Calculated properties

compound  system  functional  remark  initial-state contribution to the O 1s binding energy shift from the average over O atoms in the defect-free film [eV]  initial-state contribution to the O 1s binding energy shift, referenced to the same atom with no defect present [eV]
a-InGaZnO4 (low density, 4.75 g/cc)  O atom (bonded to 1 In and 2 Zn; 3.71 Å from the defect) at an O vacancy holding two H (charge 0; as two H on metals; the missing O was bonded to 2 In, 1 Ga and 1 Zn; nearest metals Zn at 2.0 Å, Ga at 2.4 Å, In at 2.5 Å, In at 2.5 Å and Ga at 3.3 Å)  r2SCAN meta-GGA  not checked against measurements; a learned potential made the glass; with the core hole its sign may differ  -0.44  0.14